DFT results

With r2SCAN, we obtain for CuNiSr2As2 in P-6m2 (at the lattice parameters of Sr2NiCuP2) an electrical resistivity at 300 K of 18.2 μΩ·cm.

With PBEsol, we obtain for Au5Sn2 in P4/mmm an electrical resistivity at 300 K of 24.4 μΩ·cm.

With r2SCAN, we obtain for Zr3BN in R-3 an electrical resistivity at 300 K of 107.5 μΩ·cm.

With r2SCAN, we obtain for CuPt2W in P4/mmm an electrical resistivity at 300 K of 11.1 μΩ·cm.

With PBEsol, we obtain for AgCuY in C2/m an electrical resistivity at 300 K of 17.5 μΩ·cm.

Calculations on ZnIr2Sn2 in P-3m1 with PBEsol yield an electrical resistivity at 300 K of 17.9 μΩ·cm.

With r2SCAN, we obtain for VNbTaN3 in P3 an electrical resistivity at 300 K of 23.8 μΩ·cm.

Calculations on Ir2RhNb in P4/mmm with r2SCAN yield an electrical resistivity at 300 K of 8.0 μΩ·cm.

Calculations on Zn6ScY in P4/mmm with PBEsol yield an electrical resistivity at 300 K of 16.5 μΩ·cm.

Calculations on Al4Ag in C2/m (at the lattice parameters of AgZn4) with PBEsol yield an electrical resistivity at 300 K of 4.2 μΩ·cm.

Calculations on NbZrSiC in P-6m2 with PBEsol yield an electrical resistivity at 300 K of 35.5 μΩ·cm.

Experimentally, unstrained ZrN (NaCl type, Fm-3m) has a resistivity of 13.6 μΩ cm (298 K). Calculations on rock-salt ZrN in Fm-3m (+2.4% uniaxial strain along [001], other dimensions held) with r2SCAN yield an electrical resistivity at 300 K of 16.5 μΩ·cm.